DFT-PBEsol predicts that Ti₂ZrBa₃O₉ [Pmm2] (+1% uniaxial deformation along [001]) has a maximum distance from Ti to its first-shell neighbors of 2.030 Å and a mean transverse normal strain of -0.211 %.